trigonal C3FeN3Sr3 (space group P-3, trigonal) by r2SCAN meta-GGA -> atomic volume 18 Å3/atom
romarchite (tin(II) oxide), fluorine atom occupying an oxygen lattice site next to a hydrogen interstitial by HSE06 hybrid DFT -> (0/2+) defect level below the bottom of the conduction band 0.36 eV
amorphous As17Se53Te30 by r²SCAN with HSE06's shift -> calculated Tauc bandgap E_g 1.170 eV, index of refraction at 1550 nm 3.161
orthorhombic Co14FeIr (space group Amm2, orthorhombic) by r²SCAN+SOC -> orbital contribution to the Fe magnetic moment with spins oriented along the c axis 0.078 Bohr magnetons, orbital contribution to the Ir magnetic moment with spins oriented along the c axis 0.086 Bohr magnetons, orbital moment μ_L of Fe for spins parallel to the a axis 0.067 Bohr magnetons, orbital moment μ_L of Ir for spins parallel to the a axis 0.078 Bohr magnetons
HoRh(111)/GeSb2Te4(0001) by r²SCAN+rVV10 with HSE06 band edges (remark: this method failed a lab check: a barrier's change between two metals on one substrate; 4f levels left out) -> n-SBH 0.01 eV, p-SBH 0.11 eV
BiI2Br (space group C2/m) by r²SCAN+rVV10 -> Bi RMS displacement per axis at 0 K 0.041 Å, I RMS displacement per axis at 0 K 0.050 Å, Br RMS displacement per axis at 0 K 0.057 Å
AgAuBr4 (space group C2/c) by r²SCAN+rVV10 -> gold electric field gradient (V_zz) 1.63 ×10²¹ V/m², (V_xx − V_yy)/V_zz at the Au site 0.50, modulus of the gold nuclear quadrupole coupling e²Qq/h 21.5 MHz, highest Au NQR frequency 11.2 MHz
Fe5B3 (space group I4/mcm) by r2SCAN meta-GGA -> minimum unscreened plasma energy over polarizations 4.22 eV, lowest plasmon excitation energy 23.34 eV
tetragonal Al2IrPtSr (space group P4/nmm, tetragonal) by r2SCAN meta-GGA -> iridium electric field gradient (V_zz) 30.3 ×10²¹ V/m², (V_xx − V_yy)/V_zz at the Ir site 0.00
amorphous In2O3, N on O's site, mean over sites by HSE06 hybrid DFT (remark: this method missed its lab check; a learned potential made the glass) -> ε_vert(0→+1) − E_VBM -0.04 eV, E_C − E_t, vertical transition 0 → +1 2.12 eV, ε_vert(-1→0) − E_VBM 0.56 eV, E_C − E_t, vertical transition -1 → 0 1.56 eV
rhombohedral molybdenum(IV) sulfide, hydrogen interstitial by HSE06 hybrid DFT -> zero-phonon energy for hole capture at a centre of charge 0 0.92 eV
BaAuSn2 (space group Cmcm), 197Au Mössbauer spectrum by r2SCAN meta-GGA -> electric quadrupole splitting at the gold nucleus -0.92 mm/s, gold electric field gradient (V_zz) -7.85 ×10²¹ V/m², (V_xx − V_yy)/V_zz at the Au site 0.81
hexagonal antiperovskite Ba3NSb (space group P63/mmc, hexagonal), barium interstitial by r²SCAN+rVV10 with HSE06 band edges -> zero-phonon energy for hole capture at a centre of charge +1 0.80 eV, E_rel (h⁺ capture at q = +1) 0.23 eV, mean phonon energy E_ph for capture of a hole by the +1 charge state 28 meV, peak photon energy emitted if hole capture by the +1 charge state is radiative 0.57 eV, emission linewidth at 300 K for hole capture by the +1 charge state 0.27 eV
hexagonal caesium manganese bromide (CsMnBr3) (space group P63/mmc, hexagonal) by r²SCAN+SOC -> orbital contribution to the Mn magnetic moment with spins oriented along the c axis 0.013 Bohr magnetons, orbital moment μ_L of Mn for spins parallel to the a axis 0.013 Bohr magnetons
orthorhombic Cl4NaSc (space group Pbcn, orthorhombic), valence-band holes by HSE06+SOC (remark: The holes are so heavy that they may hop rather than move in bands, which the calculation assumes) -> maximum PF/τ at 300 K 5.1 ×10¹⁰ W/(m K² s), maximum PF/τ at 600 K 7.4 ×10¹⁰ W/(m K² s)
trigonal Ba5O9Pt2 (space group P321, trigonal), hydrogen interstitial by r²SCAN with HSE06 band edges (remark: further charges may be stable) -> (−/+) defect level above the top of the valence band 2.06 eV, (−/+) defect level below the bottom of the conduction band 1.61 eV
monoclinic copper(II) metavanadate (CuV2O6) (space group C2/c, monoclinic), 300 K by r2SCAN meta-GGA -> four-phonon scattering as a percentage of all scattering of heat-carrying phonons 12, coherence contribution to lattice thermal conductivity in percent 16
tetragonal AsIn2P (space group I-42d, tetragonal), arsenic vacancy by DD-RSH-CAM (remark: further charges may be stable) -> (+/3+) defect level above the top of the valence band 0.10 eV, (+/3+) defect level below the bottom of the conduction band 0.87 eV, (−/+) defect level above the top of the valence band 0.89 eV, (−/+) defect level below the bottom of the conduction band 0.08 eV
rhombohedral Br8Ca3Mn (space group R-3m, rhombohedral) by r²SCAN+SOC -> Mn orbital moment for magnetization along [1 −1 −4] 0.013 Bohr magnetons, Mn orbital moment for magnetization along [110] 0.012 Bohr magnetons
rhombohedral Ca4NiO6 (space group R-3c, rhombohedral), manganese atom occupying a nickel lattice site, chemical potential limit: equilibrium with host decomposition phases by r²SCAN with HSE06 band edges (remark: further charges may be stable) -> defect formation energy at the valence band maximum (q = 0) 0.16 eV
amorphous Al0.7Ge0.3O1.65 on 4H-SiC by r2SCAN meta-GGA (remark: a learned potential made the glass) -> dielectric film density 3.229 g/cm^3, ε_inf (insulator) 2.636
Ca2NF (space group Fd-3m), C on N's site, in the growth that favours it most by r²SCAN with HSE06 band edges (remark: further charges may be stable) -> defect formation energy at the valence band maximum (q = +1) 0.87 eV
orthorhombic MoNi5Pt6 (space group Immm, orthorhombic) by r2SCAN meta-GGA -> (V_xx − V_yy)/V_zz at the Mo site 0.42
triclinic Br8CeHg2K (space group P-1, triclinic) by r²SCAN+rVV10 -> modulus of the mercury nuclear quadrupole coupling e²Qq/h 353 MHz, highest Hg NQR frequency 179 MHz